Within SevenNet-0 (machine-learned potential), HfTiO₄ (hafnium titanate) (I-4m2) ((100) biaxial strain, ε = -1%) is found to have a volume per atom of 12.9 Å3/atom. Within DFT (PBEsol), TiTaNb2N4 (P3m1) is found to have a D(E) averaged from about 0.2 eV below to about 0.2 eV above EF of 0.261 states/eV per atom. Within PET-OMat-S+D3(BJ) (machine-learned potential), B20 CoSi (P213) is found to have a volume per atom of 10.5 Å3/atom. RhCoPt₂ intermetallic (C2/m) was studied in DFT (PBE) (remark: doubtful: it includes the strain energy of another functional's geometry), where its enthalpy of formation equals 0.01 eV/atom. Within DFT (PBE), a two-dimensional (2D) nanosheet of SnCuO₂ (tin copper oxide) (in-plane uniaxial ε = +1.5%, ⊥ shortest lattice translation) is found to have a strain energy per atom of 0.561 meV atom⁻¹ and a uniaxial stress as force per unit width (positive for tension) of 0.544 N/m. Cd2MgSe3 (I-4m2) was studied in DFT (PBE), where its enthalpy of formation equals -0.84 eV/atom. InAlN₂ (indium aluminum nitride) (P3m1) ((0001) biaxial strain, ε = +1.5%) was studied in DFT (PBEsol), where its volume per atom equals 13.2 Å3/atom. SnGeSi₄N₈ (R3m) was studied in HSE06@PBE, where its calculated Eg (direct) equals 3.503 eV. Within PBE+D3(BJ), ReMo₃S₇Te (Cm) ((100) biaxial strain, ε = +0.75%) is found to have a lattice constant a of 25.36 Å, a unit-cell parameter b of 3.179 Å, a c-axis length of 5.536 Å, a theoretical density of 6.299 g/cc, an average nearest-neighbour interatomic distance of 2.423 Å and a shortest Mo–neighbor distance in the first coordination shell of 2.402 Å. Within DFT (PBE), CuFeSe₂ (copper iron selenide) (P-42m) is found to have a net spin moment of 0.00 Bohr magnetons per atom. TaSbS₅ (I4mm) was studied in SCAN (remark: doubtful: it includes the strain energy of another functional's geometry), where its enthalpy of formation equals -0.20 eV/atom. Li₂TaNbO₆ (lithium tantalum niobium oxide) (R-3) (at a pressure of 8 GPa) was studied in DFT (PBE), where its lattice constant a equals 5.111 Å, its c-axis length equals 13.68 Å, its theoretical density equals 6.179 g/cc, its average nearest-neighbour interatomic distance equals 1.942 Å, its shortest O–neighbor distance in the first coordination shell equals 1.932 Å and its longest O bond length in the first coordination shell equals 1.981 Å.